Computed values

DFT (PBE) gives L12 Fe3Ga in Pm-3m, #221 (spin-unpolarized) a density of states within about 0.4 eV of the Fermi level of 2.392 states/eV per atom and an energy relative to the ferromagnetic start of 507.4 meV per Fe atom.
GFN1-xTB (tight binding) predicts that NbWMo2S8 in P3m1 (-0.75% uniaxial strain along [1-100]) has a density of states within about 0.4 eV of the Fermi level of 0.235 states/eV per atom, an energy relative to the unstrained cell of 0.397 meV/atom and a uniaxial stress, positive in tension of -1.080 GPa.
LAK predicts that Ta3AlC2 in P63/mmc (+2% uniaxial strain along [0001]) has a density of states within about 0.4 eV of the Fermi level of 0.150 states/eV per atom.
DFT (PBEsol) predicts that Sr2MnO3Cl in P4/nmm, #129 (ferromagnetic order) has a density of states within about 0.4 eV of the Fermi level of 0.171 states/eV per atom, a spin polarisation near the Fermi level of 90.87 % and a largest spin moment on one atom of 3.493 μB.
DFT (PBEsol) predicts that HfZr2NbO8 in P-4m2, #115 (+3% biaxial strain parallel to (110)) (remark: doubtful) has a density of states within about 0.4 eV of the Fermi level of 0.253 states/eV per atom.
DFT (PBEsol) predicts that CdCoO2 in P-4m2, #115 (-1% strain applied along the [110] axis) (remark: doubtful) has a density of states within about 0.4 eV of the Fermi level of 0.499 states/eV per atom.
DFT (LDA) predicts that HfZrAs4 in Pmn21, #31 (-1.5% biaxial strain parallel to (100)) has a density of states within about 0.4 eV of the Fermi level of 0.173 states/eV per atom, an energy relative to the unstrained cell of 6.730 meV/atom and a mean in-plane stress, positive in tension of -3.837 GPa.
vdW-DF-C09 gives Sc3TiAl2O9 in P4/mmm, #123 (remark: doubtful) a density of states within about 0.4 eV of the Fermi level of 0.223 states/eV per atom.
DFT (PBE) predicts that Pt3LiPd in Cm, #8 (remark: doubtful) has a density of states within about 0.4 eV of the Fermi level of 1.038 states/eV per atom.
rVV10 gives α-AgF2 in Pbca, #61 (-1% strain applied along the [100] axis) a density of states within about 0.4 eV of the Fermi level of 0.555 states/eV per atom.
DFT (PBEsol) gives CoPd3Cu2Sn6 in P-3m1, #164 (in the CoAg3Cu2Sn6 lattice) a density of states within about 0.4 eV of the Fermi level of 0.544 states/eV per atom.
DFT (LDA) gives AuAg9In2 in P4/mmm, #123 (+2.4% biaxial (100) strain at constant perpendicular cell length) (remark: doubtful) a density of states within about 0.4 eV of the Fermi level of 0.260 states/eV per atom.
DFT (LDA) predicts that CdO in Pmn21, #31 (in the SnO lattice) (remark: doubtful) has a density of states within about 0.4 eV of the Fermi level of 0.095 states/eV per atom.
DFT (r2SCAN) gives HfMo2N3 in P-6m2, #187 a density of states within about 0.4 eV of the Fermi level of 0.396 states/eV per atom.
DFT (LDA) gives Hf3Mo3C2N4 in P3m1, #156 a density of states within about 0.4 eV of the Fermi level of 0.405 states/eV per atom.
DFT (PBEsol) predicts that YBa2Cu3O7 in Pmmm, #47 (+1% biaxial (001) strain at constant perpendicular cell length) has a density of states within about 0.4 eV of the Fermi level of 0.333 states/eV per atom, an energy relative to the unstrained cell of 2.971 meV/atom and a mean in-plane stress, positive in tension of 3.554 GPa.
DFT (PBE) gives Fe9PtNi2 in P4/mmm a density of states within about 0.4 eV of the Fermi level of 1.006 states/eV per atom, a spin polarisation near the Fermi level of -43.79 % and a largest spin moment on one atom of 2.727 μB.
DFT (PBE) predicts that Ru5Rh in Pmm2 (+3% uniaxial strain along [100]) has a density of states within about 0.4 eV of the Fermi level of 0.943 states/eV per atom, an energy relative to the unstrained cell of 16.53 meV/atom and a uniaxial stress, positive in tension of 12.22 GPa.
DFT (PBE) predicts that Hf3WO8 in P-4m2 has a density of states within about 0.4 eV of the Fermi level of 0.318 states/eV per atom.
PBE+D3(BJ) predicts that WMo2ReS8 in P3m1, #156 (+2.25% biaxial strain parallel to (0001)) has a density of states within about 0.4 eV of the Fermi level of 0.267 states/eV per atom, a spin polarisation near the Fermi level of 17.20 %, a largest spin moment on one atom of 0.381 μB, an energy relative to the unstrained cell of 9.638 meV/atom and a mean in-plane stress, positive in tension of 4.337 GPa.
DFT (LDA) predicts that Mo3Al8 in C2/m (-3% uniaxial strain along [010]) has a density of states within about 0.4 eV of the Fermi level of 0.244 states/eV per atom.
DFT (LDA) predicts that Ge2SbInTe5 in P3m1 has a density of states within about 0.4 eV of the Fermi level of 0.291 states/eV per atom.
DFT (r2SCAN) gives Lu4CoSn8 in Pmm2, #25 (+0.5% biaxial strain parallel to (001)) a density of states within about 0.4 eV of the Fermi level of 0.468 states/eV per atom, an energy relative to the unstrained cell of 0.316 meV/atom and a mean in-plane stress, positive in tension of 0.626 GPa.
LAK gives NbZrTi2O8 in Imm2, #44 (remark: doubtful) a density of states within about 0.4 eV of the Fermi level of 0.282 states/eV per atom and a spin polarisation near the Fermi level of 73.51 %.